DFT results

KTaF$_{6}$ (space group Fm$\bar{3}$m)
functional: GGA-PBEsol
calculated VBM–CBM gap: 6.6 eV

Sr$_{2}$BiI (space group R$\bar{3}$m)
functional: HSE
calculated VBM–CBM gap: 1.6 eV